First-principles data

With r²SCAN, from the Fermi surface, we obtain for ZrNbRh$_{6}$ in P6$_{3}$/mmc, no. 194 an average plasma frequency of 4.76 eV.